Computed values

Within transition-state theory on rev-vdW-DF2//r2SCAN+rVV10, the reaction [C5H7O2]* + Ru(PhEt)(Et-chd) → [C5H7O2]Ru(PhEt)* + Et-chd (Ru(PhEt)(Et-chd) = (1-ethyl-1,4-cyclohexadiene)(ethylbenzene)ruthenium) at a full inhibitor layer of acetylacetone (enol) (bound by Hacac + NH2* → C5H7O2* + NH3; 3.4 per nm²), less one molecule per cell, on amorphous Si3N4 surface with 4.3 NH2 nm⁻² and 4.3 NH nm⁻² (supercell area 1.16 nm², p_gas = 10 Pa) (remark: not checked against measurements; its edge-sharing tetrahedra may be unusually reactive; no saddle was found; one patch of a glass that a learned potential made; the products lie above the transition state; the slab has a lower form; with estimated vibrations) is found to have a log10 of the reaction probability per collision (250 °C) of -20.6.

Within harmonic transition-state theory on r2SCAN+rVV10//rev-vdW-DF2, SiH2(CH3)2* → SiH2CH3* + CH3* on Co(0001) (remark: the same calculation in rev-vdW-DF2 missed its lab check on barriers; the path may rise further; it probably has a faster way to split; only an estimate, as no saddle converged; further bonds break past the saddle) is found to have a log10 of the forward rate constant in s⁻¹ (200 °C) of 11.7, a log10 of the forward rate constant in s⁻¹ (300 °C) of 11.7, a log10 of the forward rate constant in s⁻¹ (400 °C) of 11.8, a log10 of the backward rate constant in s⁻¹ (300 °C, per site at unit coverages) of -0.7 and a log10 of the reaction probability per collision from the gas (300 °C) of -0.5.

the Σ73 (830)[001] symmetric tilt grain boundary in fcc Ir was studied in r²SCAN (remark: not checked against measurements), where its work of separation equals 4.83 J/m².

MeCHO adsorbed on TiN(111), with a full layer of O in the places of the next N, and H on one O in three (molecular adsorbate, areal density 1.08 nm⁻²) was studied in rev-vdW-DF2 (remark: not checked against measurements; an idealized termination), where its adsorption energy (negative if bound) equals -0.57 eV.

Within r2SCAN+rVV10, a Si atom (bonded to 2 H and 2 N) of gaseous bis(tert-butylamino)silane (SiH2(NHtBu)2) (isolated molecule) is found to have a shortest bond length Si-H of 1.48 Å, a longest bond length Si-H of 1.49 Å, a shortest bond length Si-N of 1.71 Å and a longest bond length Si-N of 1.72 Å.

Within PBEsol ΔSCF on r2SCAN+rVV10 geometries, a C atom (in C5H7O2; bonded to 3 H and C; one of 2 alike) of reacted acetylacetone (enol) (split into C5H7O2 (on Zr) and H (on O)) on surface-hydroxylated m-ZrO2(-111) (4.5 OH_br/nm²) (surface coverage 0.75 nm⁻²) (remark: not checked against measurements; other products may be lower) is found to have a core-level C 1s binding-energy shift (relative to C bonded to 3 H and C in gaseous Hacac, 1.49 Å from its heavy neighbour) of -1.41 eV.

Within HSE06 on r2SCAN geometries, an O atom (bonded to 1 In, 1 Ga and 1 Zn; to 1 In, 1 Ga and 2 Zn without the defect; 1.64 Å from the defect) at interstitial H (charge -1; as a hydroxyl; nearest metals Zn at 2.2 Å, Zn at 2.4 Å, In at 2.8 Å, Ga at 2.9 Å and Zn at 3.1 Å) in glassy InGaZnO4 (remark: such values missed their lab check; a learned potential made the glass; metals trap two of the electrons, and in HSE06 such forms are almost never as stable as charge +1; includes a lasting rearrangement of the glass) is found to have a quadrupole coupling C_Q of ¹⁷O of -2.91 MHz.

the CH3C(O)OH···cyclo[OSiH2OSiH2OSiH2OSiH2] reactant complex leading to CH3C(O)OSiH2OSiH2OSiH2OSiH2OH in the gas phase (singlet; second reactant: a molecular model of a siloxane ring of four Si; surface modeled: silica) was studied in ωB97X-D3(BJ), where its entropy at 298 K and 1 bar relative to the separated reactants equals -170.3 J/(mol K) and its total Hirshfeld charge on the first reactant's atoms equals 0.08 e.

Within rev-vdW-DF2, the elementary step CO* -> C* + O* on the Ni(111) surface is found to have a C-O distance in the transition state (breaking bond) of 1.83 Å, a magnitude of the transition state's imaginary frequency (rigid slab) of 515 cm-1, a net Bader charge on the adsorbate in the transition state of -1.05 e and a zero-point correction to the forward barrier of -0.05 eV.

the gas-phase dissociative ionization e⁻ + Co(CO)(NO)(CNMe) → Co(NO)(CNMe)⁺ + CO + 2 e⁻ (CNMe: methyl isocyanide) was studied in r2SCAN-D4//ωB97X-D3(BJ) (remark: not checked against measurements; a ground state's spin is unsure), where its thermochemical threshold energy at 0 K equals 8.39 eV.

monoclinic (P21/c) Hf0.5Zr0.5O2 with Al on 12.5% of the cation sites and compensating vacancies on 3.12% of the O sites (clamped to the polar phase's (111) plane at 0% biaxial strain, in its own lowest orientation, one quasi-random Hf14Zr14Al4O62 cell) was studied in GGA-PBEsol (remark: not checked against measurements), where its mean static permittivity (at fixed strain) equals 22.6, its static permittivity normal to the film (at fixed strain, with its long axis at about 55° to the film's normal, its twofold axis at about 55° to the film's normal and the normal within its acute angle) equals 21.0, its mean optical permittivity equals 4.88, its lowest principal static permittivity (at fixed strain) equals 17.4, its middle principal static permittivity (at fixed strain) equals 22.6 and its highest principal static permittivity (at fixed strain) equals 27.8.

Within r²SCAN, an O atom (bonded to 2 In and 1 Ga; 3.17 Å from the defect) at interstitial H (charge -1; as a hydroxyl; nearest metals Ga at 2.4 Å, In at 2.5 Å, Ga at 3.0 Å, In at 3.3 Å and Ga at 3.3 Å) in amorphous In-Ga-Zn-O (In:Ga:Zn = 1:2:1) (remark: not checked against measurements; a learned potential made the glass; metals trap two of the electrons, and in HSE06 such forms are almost never as stable as charge +1; includes a lasting rearrangement of the glass; without the cell's charged background, about 0.2 eV higher per unit of positive charge; with the core hole its sign may differ) is found to have an initial-state O 1s binding-energy shift (relative to its element's mean in the defect-free film) of -0.22 eV and an initial-state O 1s binding-energy shift (relative to the same atom without the defect) of -0.20 eV.

an O vacancy with added 2 H near the interface of amorphous SiO2 on amorphous InGaZnO4 (2.2 Å into the amorphous InGaZnO4 from interface 1) was studied in HISS (remark: one site in one model; a metastable level in HSE06; the passivant doesn't stay bonded at the defect; includes a wider rearrangement of the stack; the same calculation in HSE06 missed its lab check), where its transition level above valence band of amorphous InGaZnO4 (+3/+2) equals 2.32 eV.

Within RPBE, hexagonal ReB2 is found to have a lattice constant a of 2.9241 Å and a lattice constant c of 7.5204 Å. As measured, it has a = 2.9, c = 7.478 Å (hexagonal, powder).

Within ωB97M-V/SMD//B3LYP-D4, the aqueous Si-Si cleavage reaction between HF and the Si(SiH3)2(OH)-SiH3 cluster model of silicon (1 further explicit water, etchant at 1 mol/L, associative path) (remark: this method missed its lab check; no saddle was found, so a constrained structure stands in for it) is found to have an electronic energy of the second transition state relative to the separated reactants (Si-Si breaks and H transfer) of 90.1 kJ/mol.

Within ωB97M-V//r2SCAN+rVV10, SiMe3(NEt2) adsorbed on hydroxylated anatase TiO2(001), with 4.7 terminal OH per nm² (coverage 0.78 per nm², reacted: SiC7H20N (with H from the surface, unbound)) (remark: not checked against measurements; the real surface's reconstruction is left out; other products may be lower) is found to have a reactive adsorption energy from the gas (negative if exothermic) of -1.27 eV.

Within r2SCAN + Landauer transport, the bcc Mo(110) / 45.5 O atoms per nm² / hcp Ru(0001) junction (sequence from the lowest layer up, 14:15 near-coincidence of surface cells, strains within 1.4%, 11° rotation between one crystal's close-packed rows and the next's) (remark: this method missed its lab check on sharp joins of pure metals; an idealized interface; a lower structure may exist) is found to have a specific resistance of one spin channel alone (spin up) of 23.5 fΩ m² and a specific resistance of one spin channel alone (spin down) of 23.9 fΩ m².

An O atom (bonded to 3 In and 1 Zn; 3.89 Å from the defect) at interstitial H (charge -1; as H on metal; nearest metals In at 1.7 Å, Zn at 2.4 Å, Zn at 2.4 Å, Zn at 2.5 Å and In at 2.8 Å) in amorphous In-Ga-Zn-O (In:Ga:Zn = 3:1:2) was studied in r²SCAN (remark: such values missed their lab check; a learned potential made the glass; usually not the lowest form at this charge), where its quadrupole coupling C_Q of ¹⁷O equals 1.18 MHz and its field-gradient asymmetry η equals 0.80.

An In atom (neighbours O at 2.07, 2.12, 2.14, 2.16 and 2.26 Å; nearest metal Zn at 2.99 Å; 2.5 Å from the defect) at an O vacancy holding two H (charge +1; as two H on metals; the missing O was bonded to 2 In and 2 Zn; nearest metals Zn at 2.0 Å, In at 2.0 Å, Zn at 2.2 Å, In at 2.9 Å and Ga at 3.0 Å) in amorphous In-Ga-Zn-O (In:Ga:Zn = 1:1:4) was studied in r²SCAN (remark: a learned potential made the glass; the structure isn't a minimum in HSE06; this method's Ga and In couplings were 30 to 70% too small in two measured radicals; the isotropic part lacks core polarization; this form is never the stable one in HSE06), where its isotropic ¹¹⁵In hyperfine coupling equals -78.1 MHz, its principal ¹¹⁵In hyperfine value (smallest in size) equals -75.5 MHz, its principal ¹¹⁵In hyperfine value (middle in size) equals -78.2 MHz and its principal ¹¹⁵In hyperfine value (largest in size) equals -80.5 MHz.

the gas-phase dissociative ionization e⁻ + SiH2(OiPr) → SiH2 + OiPr⁺ (rearranged) + 2 e⁻ was studied in ωB97M-V//ωB97X-D3(BJ) (remark: not checked against measurements), where its thermochemical threshold energy at 0 K equals 9.20 eV.

The recoil ejection of SiF from the surface of surface formed when 1.7 F atoms per nm² are added to clean Si(100) with p(2×2) dimer buckling (COM kick to SiF along the outward normal, E_recoil = 8.285 eV, 3 Si-Si bonds to slab, group's Si at depth 1.51 Å from topmost atom, A_cell = 1.18 nm², T = 0 K, one run) was studied in r2SCAN molecular dynamics, where its rise of the SiF (at 99.76 fs) equals 3.51 Å and its rise of the SiF (at 122.62 fs) equals 4.00 Å.

A Ga atom (bonded to 5 O at 1.89 to 2.03 Å) in amorphous In-Ga-Zn-O (In:Ga:Zn = 4:2:3) (no defects, quench #4) was studied in HSE06 on r2SCAN geometries (remark: such values missed their lab check; a learned potential made the glass), where its quadrupole coupling C_Q of ⁷¹Ga equals 13.7 MHz.

a 4-atom Mo cluster on bare NiAl(110) (lowest flat-lying form) was studied in r2SCAN+rVV10, where its shortest Mo-Mo distance within the cluster equals 2.34 Å, its shortest distance to a surface Ni atom equals 2.42 Å, its net Bader charge on the cluster equals -0.77 e, its net Hirshfeld spin moment on the cluster equals 0.0 μB and its adhesion energy against the free cluster frozen in this shape (positive if bound) equals 9.93 eV.

gaseous RhH(PF3)4⁺ (doublet, cation of: hydridotetrakis(trifluorophosphine)rhodium) was studied in ωB97X-D3(BJ), where its zero-point energy equals 1.428 eV.